{"formula": "(111)-oriented TiN with one NH on every N site of the next growth layer", "case": "surface Ti atom (bonded to 3 N, and to 2 Cl of the adsorbate; 1.0 Å above the adsorbate-free surface's top heavy atom) beside reacted Cl2 (split into 2 × Cl (on Ti)), surface coverage 1.08 nm⁻²", "xc": "r2SCAN+rVV10", "remark": "an idealized termination; other products may be lower", "shortest bond length Ti-N [Å]": 1.89, "longest bond length Ti-N [Å]": 2.01, "shortest bond length Ti-Cl (to the adsorbate) [Å]": 2.38, "longest bond length Ti-Cl (to the adsorbate) [Å]": 2.39}